Computed values

Calculations on Ar dopant at the fcc-Cu Σ17[001](410) STGB (substituted for the most compressed Cu atom, one solute atom per 0.79 nm² of grain boundary) with r2SCAN meta-GGA (remark: this method missed its lab check) yield an energy of the segregated solute minus that of the solute on a substitutional site in bulk Cu of -0.16 eV.